* tetragonal MoFeIr2 (P4/mmm), +1.2% strain applied along the [001] axis: mTASK density of states N(E) averaged over approximately EF ± 0.2 eV 0.568 states/eV per atom, average band velocity magnitude at EF 4.687 10⁵ m/s
* tetragonal Sr3Ga2Cu2O5Se2 (I4/mmm): DFT (PBEsol) volume per atom 14.7 Å³/atom
* tetragonal Zr3B2 (P4/mbm): PET-OMat-S (machine-learned potential) elastic modulus C44 79.19 GPa, Poisson's ratio (Voigt–Reuss–Hill average) 0.297, longitudinal wave velocity of the polycrystalline aggregate 5.841 km/s, transverse elastic wave velocity in the polycrystal 3.137 km/s, Debye characteristic temperature from elastic data 421.4 K
* rhombohedral Bi2Sb2STe5 (R3m): r2SCAN+D3(BJ) average electron effective mass 0.24 m0
* monoclinic HfSn3O8 (P2), at 12 GPa: mBJ (remark: doubtful) hole effective mass mh* harmonically averaged over directions 2.894 m0
* orthorhombic NbRu2CoAl2 (Pmma): AM05 calculated band gap 0.00 eV
* tetragonal TiMn2Ga (P4/mmm): WC magnetic moment 0.73 μB/atom
* orthorhombic Sr4In2Zn6Sn3Ge5 (Fmm2): hybrid DFT (HSE06) volume per atom 23.5 Å³/atom
* trigonal Cr3NbHf2N6 (P3m1): PET-OMat-S (machine-learned potential) E_form -0.98 eV atom⁻¹
* triclinic V3Se4 (P-1), +2.25% strain applied along the [100] axis: DFT (PBEsol) distance from Se to its farthest first-shell neighbor 2.718 Å, average transverse strain -0.454 %
* hcp Cu (P6_3/mmc), biaxially strained by +4.5% in the (0001) plane: DFT (PBEsol) lowest Γ-point phonon frequency excluding acoustic modes (imaginary reported as negative) 124.7 cm⁻¹
* hexagonal PuF3 (P6_3/m): DFT (r2SCAN) magnetic moment 1.25 μB/atom
* orthorhombic Fe7Co2Al3 (Immm), Immm ordering, 33% unlike pairs: DFT (PBEsol) E_form -0.25 eV atom⁻¹
* cubic Fe13Sn3 (Pm-3m): DFT (LDA) density of states N(E) averaged over approximately EF ± 0.4 eV 1.014 states/eV per atom, spin polarization around the Fermi energy -16.41 %, highest spin moment of any atom 2.539 Bohr magnetons
* tetragonal Ir5Al (P4/mmm), using the Au5Al cell parameters: MS-B86bl calculated band gap 0.00 eV
* monoclinic Hf2Nb2B3 (C2/m): PBEsol+DMFT largest long-lived d-shell local moment in the paramagnetic state 0.090 Bohr magnetons, maximum equal-time d-shell moment 1.673 Bohr magnetons, quasiparticle mass renormalization 1.044
* VMn2Sn (P4/mmm): DFT (PBEsol) (remark: doubtful) density of states N(E) averaged over approximately EF ± 0.2 eV 0.716 states/eV per atom, average band velocity magnitude at EF 2.774 10⁵ m/s, spin polarization around the Fermi energy -12.72 %, highest spin moment of any atom 1.916 Bohr magnetons
* RbLuTe2 (P63/mmc): CAM-B3LYP+SOC calculated direct gap Eg,dir 5.137 eV, shear modulus (VRH average) 18.60 GPa, Young's modulus E in the Hill approximation 46.25 GPa, elastic modulus C11 57.85 GPa, elastic modulus C12 18.24 GPa, elastic modulus C13 16.02 GPa
* monoclinic Ta2SnO6 (C2/m): MACE-MPA-0 (machine-learned potential) bulk modulus 106 GPa
* orthorhombic Mn2PdAu3 (Cmmm): DFT (PBEsol) lattice parameter a 3.954 Å, b lattice parameter 12.03 Å, lattice parameter c 3.920 Å, volumetric mass density 14.38 g/cm3, ⟨dNN⟩ 2.784 Å
* AgIn3Sb3 (I4mm): DFT (PBEsol) volume per atom 24.5 Å³/atom
* tetragonal Ru2PtAl3 (P4/mmm), at 10 GPa: SevenNet-l3i5 (machine-learned potential) volume per atom 13.2 Å³/atom
* monoclinic CaLaCuAsP (Cm): DFT (r2SCAN) calculated band gap 0.28 eV
* orthorhombic PbSiGe2 (Pmm2): DFT (PBEsol) density of states N(E) averaged over approximately EF ± 0.2 eV 0.125 states/eV per atom, shear modulus (VRH average) 30.02 GPa, Young's modulus E in the Hill approximation 76.21 GPa, Poisson's ratio (Voigt–Reuss–Hill average) 0.269, longitudinal wave velocity of the polycrystalline aggregate 3.959 km/s, transverse elastic wave velocity in the polycrystal 2.225 km/s